Within r2SCAN+rVV10//rev-vdW-DF2, *RuHF4 + *H → *RuF4 + *H2 on the mixed Al/Ru-terminated RuAl(110) surface (remark: the same calculation in rev-vdW-DF2 missed its lab check; only an estimate, as no saddle converged; the slab's lower magnetic state isn't used) is found to have an activation energy Ea (reference: reactants adsorbed separately) of 1.26 eV.
Within r2SCAN+rVV10//rev-vdW-DF2, the reaction Rh(C2H4)2(acac)* + H* → Rh(C2H4)2* + Hacac* on Rh(100) (Hacac: acetylacetone (enol), acac: acetylacetonate) (remark: the same calculation in rev-vdW-DF2 missed its lab check; the saddle is only one stage's, and another may be higher; DFT didn't follow the whole path) is found to have an activation energy Ea (reference: reactants adsorbed separately) of 1.40 eV.
Within r2SCAN+rVV10//rev-vdW-DF2, the reaction Cu(P(CH3)3)(Cp)* + H* → Cu(P(CH3)3)* + CpH* on Al-terminated θ-CuAl2(001) precovered with 16.4 H per nm² (1.83 nm² cell) (remark: the same calculation in rev-vdW-DF2 missed its lab check on clean surfaces' barriers; the surface itself rearranges; the layer rearranges into a higher form than its reference, and a lower one may exist; the barrier may be too high, as the path starts above the reactants' lowest state; may include a further rebuilding of the surface; DFT didn't follow the whole path) is found to have an activation energy Ea (reference: reactants adsorbed separately) of 1.09 eV.
Within optB88-vdW//rev-vdW-DF2, the reaction Mo((CH3)3CN)2(N(CH3)2)2* + H* → Mo((CH3)3CN)2(N(CH3)2)* + HN(CH3)2* on Mo(321) precovered with 7.8 H per nm² (1.67 nm² cell) (remark: the same calculation in rev-vdW-DF2 missed its lab check on clean surfaces' barriers; the barrier may be too low, as DFT didn't follow the whole path; DFT didn't follow the whole path) is found to have an activation energy Ea (reference: reactants adsorbed separately) of 1.38 eV.
the reaction Al(CH3CH(CH2)CH3)2* + ZrCpCl3* → Al(CH3CH(CH2)CH3)2Cl* + ZrCpCl2* on Al-terminated D023-ZrAl3(110) was studied in rev-vdW-DF2 (remark: this method missed its lab check; only an estimate, as no saddle converged), where its activation energy Ea (reference: reactants adsorbed separately) equals 0.31 eV.
Within RPBE//rev-vdW-DF2, *Hf(NH)I + *H → *Hf(NH) + *HI on the mixed Hf/N-terminated HfN(100) surface (remark: freeing the products takes more than this barrier; probably too high; only an estimate, as no saddle converged; a reactant or product has no intact minimum) is found to have an activation energy Ea (reference: reactants adsorbed separately) of 3.22 eV.
the reaction Ni(iPr-amd)2* + H* → Ni(iPr-amd)* + HiPr-amd* on Al-terminated Ni2Al3(10-11) (HiPr-amd: N,N'-diisopropylacetamidine, iPr-amd: N,N'-diisopropylacetamidinate) was studied in optB88-vdW//rev-vdW-DF2 (remark: the same calculation in rev-vdW-DF2 missed its lab check; the barrier may be far too high, as the path may not begin at the reactant's lowest pose), where its activation energy Ea (reference: reactants adsorbed separately) equals 1.85 eV.
Within r2SCAN+rVV10//rev-vdW-DF2, the reaction IrCp(CO)2* + O* → IrCp(CO)* + CO2* on Ir(111) precovered with 5.0 O per nm² (1.61 nm² cell) (remark: the same calculation in rev-vdW-DF2 missed its lab check on clean surfaces' barriers; an adsorbate's ring lies on the surface, and has nearly left its metal) is found to have an activation energy Ea (reference: reactants adsorbed separately) of 1.87 eV.
the reaction Ni(CH2CHCH2)* + H* → Ni* + CH3CHCH2* on Ni/Si-terminated NiSi(010) (axes b < a < c) was studied in RPBE//rev-vdW-DF2, where its activation energy Ea (reference: reactants adsorbed separately) equals 0.99 eV.
Within r2SCAN+rVV10//rev-vdW-DF2, the reaction Ru(acac)3* + O* → Ru(CH3C(O)CHC(CH2)O)(acac)2* + OH* on Ru(10-15) precovered with 5.9 O per nm² (1.69 nm² cell, acac: acetylacetonate) (remark: the same calculation in rev-vdW-DF2 missed its lab check on clean surfaces' barriers; the layer rearranges into a higher form than its reference, and a lower one may exist; the search may have missed a lower arrangement of the layer) is found to have an activation energy Ea (reference: reactants adsorbed separately) of 1.09 eV.
the elementary step Al(CH3)2Cl2(ads) + Cu(ads) → Al(CH3)Cl2(ads) + Cu(CH3)(ads) on η2-CuAl(001) (Al/Cu termination, axes b < c < a) was studied in optB88-vdW//rev-vdW-DF2 (remark: the same calculation in rev-vdW-DF2 missed its lab check; the saddle is only one stage's, and another may be higher; DFT didn't follow the whole path), where its activation energy Ea (reference: reactants adsorbed separately) equals 0.84 eV.
the reaction Ti(N(CH3)2)3(Cp)* + H* → Ti(N(CH3)2)3* + CpH* on Si-terminated C54-TiSi2(111) precovered with 13.2 H per nm² (1.82 nm² cell) was studied in rev-vdW-DF2 (remark: this method missed its lab check on clean surfaces' barriers; the surface itself rearranges; the layer rearranges into a lower form than its reference; the layer has a lower arrangement that the search missed; the search may have missed a lower arrangement of the layer; may include a further rebuilding of the surface; the barrier may be too low, as DFT didn't follow the whole path; only an estimate, as no saddle converged), where its activation energy Ea (reference: reactants adsorbed separately) equals 1.38 eV.
Within r2SCAN+rVV10//rev-vdW-DF2, Ni(acac)2* + O* → Ni(acac)* + CH3C(O)2CHC(CH3)O* on Ni(111) (acac: acetylacetonate) (remark: the same calculation in rev-vdW-DF2 missed its lab check; its magnetic state may differ from rev-vdW-DF2's) is found to have an activation energy Ea (reference: reactants adsorbed separately) of 1.40 eV.
Within RPBE//rev-vdW-DF2, the surface reaction CoH* + H* = Co* + H2* on the Co/Si-terminated (110) facet of CoSi2 (remark: only an estimate, as no saddle converged) is found to have an activation energy Ea (reference: reactants adsorbed separately) of 0.34 eV.
Within r2SCAN+rVV10//rev-vdW-DF2, the Langmuir–Hinshelwood step cyclo[CCH2CH2CHCCHCH2CH](a) + O(a) → cyclo[CCHCH2CHCCHCH2CH](a) + OH(a) over Pt(111) (remark: the same calculation in rev-vdW-DF2 missed its lab check) is found to have an activation energy Ea (reference: reactants adsorbed separately) of 1.56 eV.
Within RPBE//rev-vdW-DF2, the reaction MoH2Cp2* + H* → MoH2(Cp)* + CpH* on Mo/Si-terminated tetragonal MoSi2(110) (remark: only an estimate, as no saddle converged) is found to have an activation energy Ea (reference: reactants adsorbed separately) of 0.77 eV.